According to rVV10, Ru4Pt2NiAl7 (space group No. 12) has a density of states within about 0.4 eV of the Fermi energy of 0.225 states/eV per atom.
According to GGA-PBEsol, LuNbSe4 (space group No. 15) has a density of states within about 0.4 eV of the Fermi energy of 0.191 states/eV per atom.